Computed values

MACE-MPA-0 (machine-learned potential) run on Ti3CN2 (space group P-3m1), neutral Ti-site vacancy (next to 6 N), supercell size: 24 atoms, reference: pure elements finished: defect formation enthalpy ΔHf = 4.4 eV
SevenNet-0+D3(BJ) (machine-learned potential) run on TiSnSe4 (space group P3m1), neutral Se-on-Sn antisite, 24-atom cell, from the pure elements finished: defect formation enthalpy ΔHf = 1.6 eV